{"formula": "Al(C₂H₅)₃ on RuAl(100), Al termination, precovered with 2.5 (EtCp) per nm²", "case": "simulation cell of 1.61 nm² in the surface plane", "xc": "rev-vdW-DF2", "longest Al-C bond length in the adsorbate [Å]": 2.00, "C–C bond length in the adsorbate [Å]": 1.54}
{"formula": "Al(C2H5)3 adsorbed on Al-terminated γ-TiAl(110) precovered with 3.7 N(CH3)2 per nm²", "case": "simulation cell of 1.37 nm² in the surface plane", "xc": "rev-vdW-DF2", "remark": "it may split as it lands", "longest Al-C bond length in the adsorbate [Å]": 1.99, "C–C bond length in the adsorbate [Å]": 1.54}
{"formula": "Al(CH₃)₃* on Al/Ni-terminated NiAl(110) with 3.0 EtCp/nm²", "case": "simulation cell of 1.64 nm² in the surface plane", "xc": "rev-vdW-DF2", "remark": "it may split as it lands", "longest Al-C bond length in the adsorbate [Å]": 2.00}